Calculated properties

Nb2MoCo in Fm-3m by PBEsol → elastic Debye temperature 403.3 K
ZrPt2S2Te4 in P3m1, Zr_Pt× (next to 6 Te), 36-site supercell, all Δμ = 0 relative to the elemental phases by vdW-DF2 (remark: doubtful: it includes the strain energy of another functional's geometry) → formation energy -1.6 eV